## MgHfRhIr [#216]
r²SCAN results
modulus of rigidity: 91.0 GPa
E: 235 GPa
Poisson ratio: 0.29
density ρ: 13 g/cc
bulk modulus (K): 187 GPa
universal anisotropic index: 0.03